{"compound": "BaGe7P12", "space_group": "R-3, no. 148", "method": "PBEsol", "ΔEf [eV per atom]": -0.19}
{"compound": "SrAg4In8", "space_group": "C2/m", "system": "neutral Ag-on-In antisite (10-fold site), 26-atom cell", "method": "HSE06", "D(E) averaged from about 0.4 eV below to about 0.4 eV above EF [states/eV per atom]": 0.276}